formula	space group	case	method	remark	result
C₂H₈ONI	#2	-	r2SCAN+rVV10	-	average on-site force constant of C 829 N/m; average on-site force constant of H 241 N/m; average on-site force constant of O 491 N/m; average on-site force constant of N 957 N/m; average on-site force constant of I 31 N/m
HoNiSb	F-43m	-	DFT-r2SCAN	signs depend on the cell's orientation	piezoelectric matrix element d14 (strain-charge form) 6.1 pC/N
yttrium carbodiimide (Y₂(CN₂)₃)	#12	electrons in the conduction band	r2SCAN+SOC	-	thermopower at 600 K for a doping level of 1e+18 cm⁻³ -653 μV/K; thermopower at 600 K for a doping level of 1e+19 cm⁻³ -455 μV/K; thermopower at 600 K for a doping level of 1e+20 cm⁻³ -256 μV/K; thermopower at 600 K for a doping level of 1e+21 cm⁻³ -70 μV/K
silver tantalate (AgTaO₃)	#167	free holes	r2SCAN+SOC	-	peak relaxation-time-normalized power factor at room temperature 27 ×10¹⁰ W/(m K² s); peak relaxation-time-normalized power factor at 600 K 30 ×10¹⁰ W/(m K² s); peak relaxation-time-normalized power factor at 900 K 29 ×10¹⁰ W/(m K² s)
MoMnSe₄	#187	at 600 kelvin	r2SCAN+rVV10	-	50% thermal conductivity accumulation frequency at 100 nm grain size 72 cm⁻¹; 90% thermal conductivity accumulation frequency at 100 nm grain size 126 cm⁻¹
SrMgSbF	P4/nmm	-	DFT-r2SCAN	-	volume per atom 23.6 Å^3/atom
InP₄N₇	#31	-	DFT-r2SCAN	-	electron Fröhlich parameter α_e 2.55; electron-polaron binding energy E_b 123 meV; effective mass of the electron polaron 1.3 m0; hole Fröhlich coupling constant 3.97; h⁺ polaron binding energy 195 meV; mean longitudinal optical phonon energy 47 meV
AlBiO₃	#54	at 600 kelvin	DFT-r2SCAN	-	lattice heat conductivity 2.4 W/m-K; monoisotopic lattice thermal conductivity 2.4 W/m-K; lattice thermal conductivity κ_L for 100 nm grains 2.1 W/m-K; phonon thermal diffusivity D_ph 0.84 mm²/s; volumetric heat capacity at constant volume 2.85 MJ/(m³ K); heat-capacity-weighted anharmonic linewidth-to-frequency ratio in percent 4.6
GdTaO4	I41/a	-	DFT-r2SCAN	has imaginary modes	most negative vibrational frequency of the lattice -16 cm⁻¹; highest lattice vibrational frequency 836 cm⁻¹
beta-niobium subcarbide	-	-	DFT-r2SCAN	-	per-axis rms displacement of Nb atoms from equilibrium at 0 K 0.032 angstrom; per-axis rms displacement of C atoms from equilibrium at 0 K 0.051 angstrom
WMoTe2Se2	P-6m2	at 300 K	r2SCAN+rVV10	-	lattice thermal conductivity κ_L of an individual 100 nm crystallite along the a axis 16 W/m-K; intragrain lattice thermal conductivity along b for a grain size of 100 nm 16 W/m-K; lattice thermal conductivity along the c axis within a single 100 nm grain 0.56 W/m-K
AlBa₃O₄	#62	at 300 kelvin	DFT-r2SCAN	-	lattice thermal conductivity (κ_l) along [100] 1.5 W/m-K; lattice thermal conductivity along [010] 1.6 W/m-K; c-axis phonon thermal conductivity k_ph 1.5 W/m-K